Simulation summary

## SiC [P63mc], N on C's site at the C core of the Frank partial of vacancy type, 4H polytype, Burgers vector 1/4[0001], line along ⟨11-20⟩, fault plane (0001), lowest core structure found, one defect per 12.3 Å of line
HSE06 on r2SCAN geometries results
remark: the same calculation in r2SCAN missed its lab check in Si
binding energy to the dislocation (positive if they attract, Fermi level 0.74 eV above the valence band): 0.83 eV
binding energy to the dislocation (positive if they attract, Fermi level 2.27 eV above the valence band): 0.86 eV